Q: What does r²SCAN+rVV10 give for HgCd3Se4 (P-4m2)?
A: The shear modulus μ is 14 GPa and the modulus of elasticity in tension is 38 GPa.

Task: estimate the r²SCAN+U result for In2Ni2O7 (Fd-3m).
Answer: calculated energy band gap 1.35 eV

Task: estimate the PBEsol result for TiHfZn2N4 (Pc).
Answer: V/N 11.2 Å³ per atom

Q: What does HSE06 give for GaCrO3 (R3c) (temperature: 300) (remark: without scattering by spins)?
A: The lattice thermal conductivity along the most conductive direction at 300 K from the Boltzmann transport equation with HSE06 is 20.20 W/m-K, the direction-averaged LTC in the isotopically pure limit at 300 K (phonon BTE at the HSE06 level) is 18.60 W/m-K, the aa component of the lattice thermal conductivity tensor at 300 K (phonon Boltzmann equation, DFT-HSE06) is 17.59 W/m-K, the lattice thermal conductivity along the b axis at 300 K from the Boltzmann transport equation with HSE06 is 17.59 W/m-K and the κ_L along c at 300 K (HSE06, phonon BTE) is 20.20 W/m-K.

Task: estimate the r2SCAN result for Sn2BaLi2Te4 (R-3m).
Answer: r2SCAN high-frequency relative permittivity 10.12

Task: estimate the r2SCAN result for MgAg2SiTe4 (Pc).
Answer: V/N 31.3 Å³ per atom

Task: estimate the r2SCAN result for TiGe (Cmcm).
Answer: bulk modulus B_0 134 GPa

Q: What does G0W0@r²SCAN give for ZrI2 (P63/mmc) (start: r²SCAN)?
A: The smallest direct energy gap from single-shot GW with r²SCAN orbitals and eigenvalues is 1.47 eV and the energy of the minimum direct gap above E_g in r²SCAN-based G₀W₀ is 0.71 eV.
Experimentally, ZrI2 (α (β-MoTe2 type), P21/m) has a band gap of 0.1 eV (approximate, electrical).